Simulation summary

With r2SCAN meta-GGA, we obtain for orthorhombic SnGe4Pb (No. 44) (at 3 GPa) a DOS within ~0.2 eV of EF of 0.117 states/eV per atom.

Calculations on tetragonal Zr2Si2TeSe (No. 99) (-2% isotropic strain within the (110) plane) with mBEEF (remark: doubtful: it relaxed to a cell whose proportions differ from the given one's by over 8%) yield a DOS within ~0.2 eV of EF of 0.239 states/eV per atom, an energy difference ΔE with respect to the unstrained lattice of 5.821 meV/atom and an average in-plane stress (σxx + σyy)/2 (tensile > 0) of -2.113 GPa.

With HSE06 hybrid DFT, we obtain for tetragonal Pd5AgS (No. 123) (remark: doubtful) a DOS within ~0.2 eV of EF of 0.322 states/eV per atom.

With r2SCAN meta-GGA, we obtain for tetragonal YScZn6 (No. 123) a DOS within ~0.2 eV of EF of 0.293 states/eV per atom.

Calculations on hexagonal HfCu2 (No. 191) with DFT-LDA yield a DOS within ~0.2 eV of EF of 0.483 states/eV per atom and an average electron speed at the Fermi level of 4.511 10⁵ m/s.

With WC, we obtain for tetragonal Pt2HfGe2 (No. 139) a DOS within ~0.2 eV of EF of 0.486 states/eV per atom.

With TM, we obtain for MgAl3O (Pm-3m) a DOS within ~0.2 eV of EF of 0.805 states/eV per atom.

With MS-PBEl, we obtain for monoclinic Cr2Ta2C3 (No. 12) (+1% isotropic strain within the (010) plane) a DOS within ~0.2 eV of EF of 0.469 states/eV per atom.